First-principles data

Ge(OMe)4 adsorbed on α-cristobalite SiO2(101) with 4.9 single silanols per nm², undissociated, 0.61 molecules/nm² | HSE06-D3//r2SCAN+rVV10 (remark: the same calculation in r2SCAN+rVV10 missed its lab check) | energy of adsorption, negative when adsorption is favorable -1.16 eV